{"compound": "WC-type VC", "system": "(11-20) face, 7.0 Å film", "measured": "VC (Fm-3m): mean surface energy 1.35 J/m²", "method": "MACE-MPA-0 (machine-learned potential)", "surface energy [J/m2]": 3.14}
{"compound": "RuIr", "space_group": "P-6m2, hexagonal", "system": "(11-20) face, 6.8 Å film", "method": "DFT (PBE)", "remark": "doubtful: it includes the strain energy of another functional's geometry", "surface energy [J/m2]": 3.30}
{"compound": "MnFePdNi", "space_group": "Pmm2, orthorhombic", "system": "(110) face, 4.3 Å film", "method": "DFT (PBEsol)", "surface energy [J/m2]": 1.93}
{"compound": "Pt3In2", "space_group": "P6_3/mmc, hexagonal", "system": "(0001) face, 6.9 Å film", "method": "DFT (PBEsol)", "surface energy [J/m2]": 1.14}
{"compound": "ScAlN2", "space_group": "P4/mmm, tetragonal", "system": "(110) face, 4.3 Å film", "method": "DFT (PBEsol)", "surface energy [J/m2]": 1.22}
{"compound": "ZnAl2", "space_group": "P-3m1, trigonal", "system": "(10-10) face, 12.1 Å film", "method": "r2SCAN+D4", "remark": "doubtful: it includes the strain energy of another functional's geometry", "surface energy [J/m2]": 1.11}
{"compound": "NiCoO2", "space_group": "R-3m", "system": "(11-20) surface, 4.2 Å film", "method": "DFT (PBEsol)", "surface energy [J/m2]": 1.53}
{"compound": "WSiC2", "space_group": "R3m", "system": "(11-20) surface, 6.2 Å film", "method": "WC", "remark": "doubtful: it includes the strain energy of another functional's geometry", "surface energy [J/m2]": 2.31}
{"compound": "HfZr4N5", "space_group": "Immm, orthorhombic", "system": "(010) face, 9.1 Å film", "method": "PET-OMAD-S (machine-learned potential)", "surface energy [J/m2]": 1.42}
{"compound": "orthorhombic PtSi", "space_group": "Pnma, orthorhombic", "system": "(001) face, 5.9 Å film", "method": "DFT (PBEsol)", "surface energy [J/m2]": 1.70}
{"compound": "α-quartz SiO2", "space_group": "P3_221, trigonal", "system": "(0001) face, 12.7 Å film", "measured": "SiO2 (quartz, P3121): mean surface energy 0.78 J/m² (powder)", "method": "PBEsol+D3", "remark": "doubtful: it includes the strain energy of another functional's geometry", "surface energy [J/m2]": 2.55}
{"compound": "Nb2V2CN3", "space_group": "Cm", "system": "(010) surface, 6.1 Å film", "method": "r2SCAN meta-GGA", "remark": "doubtful: it includes the strain energy of another functional's geometry", "surface energy [J/m2]": 2.47}
{"compound": "zircon-type HfSiO4", "system": "(110) face, 7.0 Å film", "method": "DFT (PBE)", "surface energy [J/m2]": 1.19}
{"compound": "fcc Ir", "space_group": "Fm-3m, cubic", "system": "(001) face, 15.3 Å film", "method": "DFT (PBEsol)", "surface energy [J/m2]": 3.26}
{"compound": "gamma-CuTi-type ZrAg", "system": "(100) face, 6.9 Å film", "method": "DFT (PBEsol)", "surface energy [J/m2]": 1.85}
{"compound": "LiAlS2", "space_group": "R3m, rhombohedral", "system": "(11-20) face, 5.7 Å film", "method": "PBE+D4", "remark": "doubtful: it includes the strain energy of another functional's geometry", "surface energy [J/m2]": 0.54}
{"compound": "alpha-Li3N", "system": "(10-10) face, 12.5 Å film", "method": "PET-MAD-S 1.6 (machine-learned potential)", "surface energy [J/m2]": 0.55}
{"compound": "TiZrN2", "space_group": "P4/mmm, tetragonal", "system": "(110) face, 4.4 Å film", "method": "DFT (PBEsol)", "surface energy [J/m2]": 1.52}
{"compound": "InGaAlN3", "space_group": "Cm, monoclinic", "system": "(010) face, 4.9 Å film", "method": "DFT (PBEsol)", "surface energy [J/m2]": 1.92}
{"compound": "rutile SnO2", "system": "(110) face, 13.5 Å film", "method": "r2SCAN meta-GGA", "remark": "doubtful: it includes the strain energy of another functional's geometry", "surface energy [J/m2]": 1.35}
{"compound": "Ca2OsH6", "space_group": "Fm-3m, cubic", "system": "(111) face, 16.5 Å film", "method": "DFT (PBEsol)", "surface energy [J/m2]": 0.59}
{"compound": "η-AuSn4", "space_group": "Ccce, orthorhombic", "system": "(001) face, 6.5 Å film", "method": "SevenNet-l3i5 (machine-learned potential)", "surface energy [J/m2]": 0.26}
{"compound": "CoWP", "space_group": "Pnma, orthorhombic", "system": "(010) face, 3.7 Å film", "method": "MACE-MPA-0 (machine-learned potential)", "surface energy [J/m2]": 2.23}
{"compound": "VMnP", "space_group": "P4/nmm, tetragonal", "system": "(100) face, 8.7 Å film", "method": "DFT (PBEsol)", "remark": "doubtful: it includes the strain energy of another functional's geometry", "surface energy [J/m2]": 2.48}